First-principles data

- TaTiLaN4 [#14]: r2SCAN calculated E_g^dir 1.02 eV
- Co2La2S5 [#62]: HSE06+D3 calculated E_g^dir 2.00 eV, D_calc 5.00 g/cc